Simulation summary

At the B3LYP-D4/C-PCM level, IM2 in H2O-driven scission of the Si–Ge bond of the SiGe model cluster Si(OH)F₂–GeH₃ in water (3 further explicit waters, in pure water, associative path; at this point: with the bond broken and a new group on the center) shows a Si–Ge distance to the leaving group of 4.279 Å.
According to B3LYP-D4/C-PCM, the first intermediate in the aqueous oxidation of the Si-Ge bond of Si(OH)3-Ge(SiH3)3 (a cluster model of SiGe) by HO2⁻ (3 further explicit waters, etchant at 1 mol/L, multistep oxidation; at this point: adduct) has a Si–Ge distance to the leaving group of 2.431 Å.
According to B3LYP-D4/C-PCM, the first transition state in the aqueous oxidation of the Si-Ge bond of Si(OH)3-GeH3 (a cluster model of SiGe) by H2O2 with F⁻ (3 further explicit waters, etchant at 1 mol/L, its parts already together, multistep oxidation; at this point: Si-F forms) has a Si–Ge distance to the leaving group of 2.376 Å, an imaginary frequency magnitude of 129 1/cm, an internuclear distance of the nascent Si–F bond of 2.253 Å and a bond angle between the attacking and departing groups of 78 deg.
According to B3LYP-D4/C-PCM, the second intermediate in the aqueous cleavage of the Si-Ge bond of Si(OH)2-Ge on an edge of a ten-atom cage cut from silicon and capped with H, as on a (100) face, with Si elsewhere (a cluster model of SiGe) by F⁻ (3 further explicit waters, etchant at 1 mol/L, associative path; at this point: with the bond broken and a new group on the center) has a Si–Ge distance to the leaving group of 4.261 Å, a d(Si–F) of the new bond of 1.630 Å and a bond angle between the newly attached and departing groups of 97 deg.